Simulation summary

## orthorhombic ZnCuAl intermetallic (space group Ama2)
r2SCAN+SOC results
ΔH_f: -0.10 eV/atom

## tetragonal Sc5Co4Pt intermetallic (space group P4/mmm)
PET-OMat-S (machine-learned potential) results
lowest zone-centre optic mode frequency (negative when imaginary): 53.25 cm-1

## monoclinic barium strontium magnesium arsenide (BaSr3Mg2As4) (space group Cm)
DFT-PBEsol results
cell volume per atom: 29.0 A^3/atom

## tetragonal Ba2LiNTe (space group P4/mmm)
DFT-PBEsol results
cell volume per atom: 26.6 A^3/atom

## orthorhombic gallium vanadium oxide (GaVO4) (space group Cmcm)
DFT-PBEsol results
S-wave velocity of the polycrystalline material: 3.634 km s⁻¹
Debye temperature from elastic constants: 532.9 K

## SrSnO3 (space group Imma)
DFT (r2SCAN) results
cell parameter a: 5.717 Å
lattice parameter b: 8.050 Å
c: 5.763 Å
density: 6.368 g cm⁻³
average nearest-neighbor distance: 2.145 Å
minimum distance from Sr to its nearest neighbors: 2.501 Å
measured: SrSnO3 (perovskite, Pnma): density 6.434 g/cm³ (from unit-cell volume)

## orthorhombic In2BaS2Se2 (space group Cccm)
DFT-PBEsol results
S-wave velocity of the polycrystalline material: 1.858 km s⁻¹
Debye temperature from elastic constants: 200.4 K

## cubic potassium barium titanium oxide (KBaTi2O6) (space group Fm-3m)
GAM results
remark: doubtful
longitudinal wave speed c_L in a polycrystal: 7.460 km s⁻¹
S-wave velocity of the polycrystalline material: 4.317 km s⁻¹
Debye temperature from elastic constants: 607.3 K